DFT results

Crystal & Space group & System & observed & Functional & Remark & γ$_{surf}$ [J/m²] \\
\hline
TiSi & Cmmm & (010) surface, 4.2 Å film & - & DFT-PBE & - & 1.0 \\
AuAlGa & F-43m & (110) surface, 10.6 Å film & - & DFT-PBEsol & - & 1.1 \\
(001)-oriented marcasite chromium diantimonide surface & - & 7.9 Å thick film & - & DFT-PBEsol & - & 1.0 \\
(001)-oriented Cd$_3$SSe$_2$ surface & Immm & 11.8 Å thick film & - & DFT (r2SCAN) & - & 0.6 \\
Ti2C & Fd-3m & (001) surface, 6.4 Å film & - & DFT-PBEsol & - & 2.2 \\
(11$\bar{2}$0)-oriented AlB2-type titanium diboride surface & P6/mmm & 9.1 Å thick film & - & SevenNet-0 (machine-learned potential) & - & 3.3 \\
(100)-oriented ordered PbS$_{0.5}$Se$_{0.5}$ surface & P4/nmm & 6.4 Å thick film & - & DFT (LDA) & doubtful: it includes the strain energy of another functional's geometry & 0.5 \\
(100)-oriented TiGaSb surface & Fdd2 & 6.6 Å thick film & - & rev-vdW-DF2 & doubtful: it includes the strain energy of another functional's geometry & 1.4 \\
(100)-oriented tetragonal rutile tin(IV) oxide surface & - & 11.9 Å thick film & - & DFT-PBE & doubtful: it includes the strain energy of another functional's geometry & 1.0 \\
(111)-oriented molybdenum surface & - & 8.2 Å thick film & Mo (bcc, Im-3m): mean surface energy 2.2 J/m² & DFT-PBE & - & 3.1 \\
(0001)-oriented alpha-elemental bismuth surface & - & 15.5 Å thick film & Bi (phase not stated): mean surface energy 0.55 J/m² (523 K) & DFT (LDA) & doubtful: it includes the strain energy of another functional's geometry & 0.3 \\
W5Mo2 & Fmmm & (100) surface, 6.4 Å film & - & DFT (r2SCAN) & doubtful: it includes the strain energy of another functional's geometry & 4.0 \\
(0001)-oriented beta-tritin tetranitride surface & - & 3.4 Å thick film & - & BLYP & doubtful: it includes the strain energy of another functional's geometry & 0.8 \\
HfZrSi2 & Pmn21 & (100) surface, 5.6 Å film & - & DFT (r2SCAN) & doubtful: it includes the strain energy of another functional's geometry & 1.9 \\
(100)-oriented In$_3$P$_2$As surface & Imm2 & 8.3 Å thick film & - & revPBE & doubtful: it includes the strain energy of another functional's geometry & 0.4 \\
Ni2PI & Cm & (010) surface, 7.4 Å film & - & SevenNet-0 (machine-learned potential) & - & 0.4 \\
(11$\bar{2}$0)-oriented TiSi$_3$C$_4$ surface & P3m1 & 6.3 Å thick film & - & PET-OMAD-S+D3(BJ) (machine-learned potential) & - & 2.8 \\
(10$\bar{1}$0)-oriented ordered Hf$_{0.5}$Zr$_{0.5}$ surface & R$\bar{3}$m & 5.4 Å thick film & - & DFT-PBE & - & 1.7 \\
(111)-oriented niobium-three-tin surface & Pm$\bar{3}$m & 4.8 Å thick film & - & DFT-PBE & - & 1.6 \\
(10$\bar{1}$0)-oriented carborundum surface & P6$_3$/mmc & 7.4 Å thick film & SiC (phase not stated): mean surface energy 2.8 J/m² (ceramic) & PBE+D3 & doubtful: it includes the strain energy of another functional's geometry & 3.4 \\
(001)-oriented Zintl phase sodium thallide surface & - & 5.8 Å thick film & - & r²SCAN+SOC & doubtful: it includes the strain energy of another functional's geometry & 0.4 \\
(11$\bar{2}$0)-oriented wurtzite aluminum monophosphide surface & - & 7.8 Å thick film & - & DFT (LDA) & doubtful: it includes the strain energy of another functional's geometry & 1.0 \\
ScAlN2 & P3m1 & (11-20) surface, 10.0 Å film & - & DFT-PBE & doubtful: it includes the strain energy of another functional's geometry & 1.4 \\
(100)-oriented MoPtNi surface & Imm2 & 5.4 Å thick film & - & DFT-PBEsol & - & 2.7 \\
(0001)-oriented InGaO$_3$ surface & R$\bar{3}$ & 18.8 Å thick film & - & PBE+D3 & doubtful: it includes the strain energy of another functional's geometry & 1.4 \\
(010)-oriented Ga$_2$S$_2$Se surface & Cc & 9.8 Å thick film & - & rev-vdW-DF2 & doubtful: it includes the strain energy of another functional's geometry & 0.5 \\
(10$\bar{1}$0)-oriented zinc monoxide surface & - & 5.6 Å thick film & - & PBE+D3 & - & 1.3 \\
(100)-oriented ScGaO$_3$ surface & C2/m & 18.8 Å thick film & - & DFT-PBE & doubtful: it includes the strain energy of another functional's geometry & 0.5 \\
(010)-oriented In$_4$O$_3$Te$_3$ surface & Cm & 8.3 Å thick film & - & DFT (r2SCAN) & doubtful: it includes the strain energy of another functional's geometry & 0.3 \\
(001)-oriented Al$_4$SiO$_8$ surface & C2/m & 7.4 Å thick film & - & RPBE & doubtful: it includes the strain energy of another functional's geometry & 1.5 \\
(11$\bar{2}$0)-oriented AlB$_3$P$_2$As$_2$ surface & R3m & 5.1 Å thick film & - & PET-OMAD-S (machine-learned potential) & - & 1.2 \\
(001)-oriented HfZr$_2$N$_3$ surface & I4/mmm & 13.7 Å thick film & - & MACE-MPA-0 (machine-learned potential) & - & 1.4 \\